CsS₄SiY (space group #4); r2SCAN+rVV10; conduction-band effective mass: 1.40 mₑ
Br₂Cl₄Cs₂Os (space group #139); r2SCAN+rVV10; net spin moment: 0.00 μB/atom
NpMn2Si2 (space group I4/mmm); r²SCAN; ħω_p (intraband, unscreened): 1.58 eV; lowest plasmon frequency: 16.30 eV; solar absorptance at zero transmittance: 48 %; VLT (10 nm film): 24 %; average interband dielectric loss factor ε″ over the 800–2500 nm band: 31
Al₂Pd₅ScY₂ (space group #127); r²SCAN; reflectance at 450 nm: 31 %; reflectance at 550 nm: 48 %; reflectance at 633 nm: 57 %; reflectance at 650 nm: 59 %